{"formula": "Ge3 Sn1", "sg": "R3m", "case": "ε_biax = +1% in the (0001) plane, all other strains zero", "xc": "optB88-vdW", "DOS within ~0.2 eV of EF [states/eV per atom]": 0.097, "strain energy Es [meV atom⁻¹]": 2.226, "average in-plane stress (tensile positive) [GPa]": 1.187}
{"formula": "Be2 Cd2 S3 Se1", "sg": "Amm2", "case": "at 7.5 gigapascals", "xc": "r2SCAN", "V/N [Å3/atom]": 18}
{"formula": "Ba1 H4 P4 Sr3", "sg": "Imm2", "xc": "PBEsol", "harmonic mean of the directional hole effective masses [m_0]": 0.598}
{"formula": "Sc2CF2", "sg": "P-3m1", "xc": "PBEsol", "remark": "without LO-TO splitting", "ω_max(Γ) [cm-1]": 667}
{"formula": "Ge5 Si1", "sg": "I4̄m2", "case": "(001) biaxial strain, ε = +0.8%", "xc": "PET-MAD-S 1.6 (machine-learned potential)", "strain energy Es [meV atom⁻¹]": 0.975, "average in-plane stress (tensile positive) [GPa]": 0.862}
{"formula": "S3 Zr1", "sg": "P2₁/m", "case": "uniaxially strained by -1.5% along [010]", "xc": "r2SCAN+D3(BJ)", "distance from Zr to its farthest first-shell neighbor [Å]": 2.725, "strain averaged over the two transverse directions [%]": 0.367}
{"formula": "Nb2 Pd3 Pt3", "sg": "C222", "xc": "PBEsol", "K0 [GPa]": 255}
{"formula": "Pt1 S6 Sn1 W1", "sg": "Cm", "xc": "r2SCAN", "remark": "doubtful", "DOS within ~0.2 eV of EF [states/eV per atom]": 0.293}
{"formula": "Cs2Li4Br5Cl", "sg": "I-42m", "case": "+1.2% shear strain between [100] and [001]", "xc": "r2SCAN", "total (electronic + ionic) dielectric constant": 6}
{"formula": "BaSr2Bi2", "sg": "P-3m1", "xc": "PBEsol", "E_f [eV/atom]": -0.9}
{"formula": "As1 B4 P1 Sb2", "sg": "R3m", "xc": "r2SCAN", "average electron effective mass [m_0]": 0.33}
{"formula": "Si1 Ti1 Zr1", "sg": "I4/mmm", "case": "(001) biaxial strain, ε = -1.2%", "xc": "r2SCAN", "εzz (z normal to the (001) plane) [%]": 0.619}